Calculations on PbFCl-type CaFCl with rev-vdW-DF2 yield a calculated band gap E$_g$ of 5.6 eV.